With HSE, we obtain for substitutional phosphorus on the silicon site paired with substitutional arsenic on the silicon site in low quartz (silicon dioxide) (charge -1, spin 1/2, about C1 symmetry, nucleus: O with 2 Si at 1.61 to 1.64 Å, 3.19 Å from the atom with the most spin) (remark: this charge is never the stable one) a site-projected net spin of p character (PAW sphere) of 0.014 electrons.